DFT results

Task: estimate the HSE06+D3 result for orthorhombic SiH3Br (bromosilane) (Cmc21).
Answer: calculated band gap 6.08 eV

Q: What does HSE06 hybrid DFT give for Cs2HfBr5I (I4mm) (+2% uniaxial strain along [110], other dimensions held)?
A: The calculated band gap is 3.80 eV.

Q: What does MVS give for orthorhombic Y2Sc2InN5 (Immm)?
A: The calculated band gap is 1.10 eV.

Task: estimate the HSE06 hybrid DFT result for monoclinic Cu2Te2S (C2/m) (biaxial ε∥ = -1.5%, (001) plane).
Answer: calculated band gap 0.00 eV